Computed values

When rhombohedral Mn2InCr3Se8 [R-3m] is calculated with DFT-r2SCAN, the rms displacement at 298 K (Mn, c) is 0.101 Å, the rms displacement at 298 K (Mn, perpendicular to c) is 0.100 Å, the rms displacement at 298 K (In, c) is 0.090 Å, the rms displacement at 298 K (In, perpendicular to c) is 0.113 Å, the rms displacement at 298 K (Cr, c) is 0.088 Å and the rms displacement at 298 K (Cr, perpendicular to c) is 0.085 Å.

When orthorhombic MgCdPu2O8 [Cmmm] is calculated with DFT-r2SCAN, the rms displacement at 298 K (Pu, a) is 0.060 Å, the rms displacement at 298 K (Pu, b) is 0.075 Å, the rms displacement at 298 K (Pu, c) is 0.050 Å, the rms displacement at 298 K (O, a) is 0.092 Å, the rms displacement at 298 K (O, b) is 0.100 Å and the rms displacement at 298 K (O, c) is 0.086 Å.

We ran r2SCAN+U on Ni3VO4(AsO4) [C2/m] and found that its rms displacement at 298 K (As, a) is 0.056 Å, its rms displacement at 298 K (As, b) is 0.060 Å, its rms displacement at 298 K (As, c) is 0.057 Å, its rms displacement at 298 K (O, a) is 0.077 Å, its rms displacement at 298 K (O, b) is 0.075 Å and its rms displacement at 298 K (O, c) is 0.076 Å.

We ran DFT-r2SCAN on tetragonal Ca4As2S [I-42d] and found that its rms displacement at 298 K (Ca, c) is 0.107 Å, its rms displacement at 298 K (Ca, perpendicular to c) is 0.104 Å, its rms displacement at 298 K (As, c) is 0.092 Å, its rms displacement at 298 K (As, perpendicular to c) is 0.094 Å, its rms displacement at 298 K (S, c) is 0.148 Å and its rms displacement at 298 K (S, perpendicular to c) is 0.098 Å.